First-principles data

HfSnS4 (P-3m1), P substituting for S (next to 3 Hf), 1 in 16
functional: DFT-LDA
theoretical largest eigenvalue gap in the neighborhood of the Fermi level: 0.318 eV
theoretical energy of the lowest unoccupied state relative to the highest occupied state: 0.000 eV

LiCuAl10O16 (No. 10), neutral vacant Al site (site 2 of 5), supercell size: 28 atoms
functional: DFT (PBEsol)
theoretical largest eigenvalue gap in the neighborhood of the Fermi level: 3.178 eV
theoretical energy of the lowest unoccupied state relative to the highest occupied state: 0.000 eV

SnSi5C6 (No. 156)
functional: TPSS
theoretical largest eigenvalue gap in the neighborhood of the Fermi level: 0.841 eV
theoretical energy of the lowest unoccupied state relative to the highest occupied state: 0.841 eV

GeSi2N4 (No. 6), Sb atom occupying a Ge lattice site (site 1 of 2), 1-in-4 replacement
functional: PBE0@PBE
theoretical largest eigenvalue gap in the neighborhood of the Fermi level: 2.128 eV
theoretical energy of the lowest unoccupied state relative to the highest occupied state: 2.016 eV
total spin moment per cell: 1 Bohr magnetons
largest on-site spin moment: 0.168 Bohr magnetons

GaAl5N6 (No. 157), C atom occupying a N lattice site (site 2 of 3), 1-in-18 replacement
functional: HSE06 hybrid DFT
theoretical largest eigenvalue gap in the neighborhood of the Fermi level: 4.031 eV
theoretical energy of the lowest unoccupied state relative to the highest occupied state: 0.000 eV
total spin moment per cell: 1 Bohr magnetons
largest on-site spin moment: 0.321 Bohr magnetons

GaAs (Cmc21), under +1% of biaxial strain in the (10-10) plane
functional: PBEsol+D3(BJ)
theoretical largest eigenvalue gap in the neighborhood of the Fermi level: 0.369 eV
theoretical energy of the lowest unoccupied state relative to the highest occupied state: 0.369 eV
expt.: unstrained GaAs (phase not stated): band gap = 1.42 eV (crystalline material)

Sc3In2AlN6 (No. 12), C atom occupying a N lattice site (next to 2 Al, 1 In and 3 Sc), 8.33% C doping
functional: DFT (PBE)
theoretical largest eigenvalue gap in the neighborhood of the Fermi level: 1.240 eV
theoretical energy of the lowest unoccupied state relative to the highest occupied state: 0.000 eV

B8 MgTe, Bi atom occupying a Te lattice site, 1-in-24 replacement
functional: rSCAN
theoretical largest eigenvalue gap in the neighborhood of the Fermi level: 0.949 eV
theoretical energy of the lowest unoccupied state relative to the highest occupied state: 0.000 eV
expt.: undoped MgTe (zincblende, F-43m): band gap = 3.4 eV (direct, low temperature)

ordered Ge0.4Si0.6 (No. 160)
functional: r2SCAN meta-GGA
theoretical largest eigenvalue gap in the neighborhood of the Fermi level: 0.617 eV
theoretical energy of the lowest unoccupied state relative to the highest occupied state: 0.617 eV

ordered Zr0.75Hf0.25O2 (No. 38), neutral vacant O site (site 6 of 6), supercell size: 24 atoms
functional: HSE06 hybrid DFT
theoretical largest eigenvalue gap in the neighborhood of the Fermi level: 3.461 eV
theoretical energy of the lowest unoccupied state relative to the highest occupied state: 2.002 eV

CsInO2 (No. 194), neutral vacant In site, supercell size: 32 atoms
functional: HSE06 hybrid DFT
theoretical largest eigenvalue gap in the neighborhood of the Fermi level: 2.135 eV
theoretical energy of the lowest unoccupied state relative to the highest occupied state: 0.175 eV
total spin moment per cell: 3 Bohr magnetons
largest on-site spin moment: 0.445 Bohr magnetons

Zn2SSe (P3m1), Al substituting for Zn (next to 1 S and 3 Se), 1 in 18
functional: DFT (PBEsol)
theoretical largest eigenvalue gap in the neighborhood of the Fermi level: 1.529 eV
theoretical energy of the lowest unoccupied state relative to the highest occupied state: 0.000 eV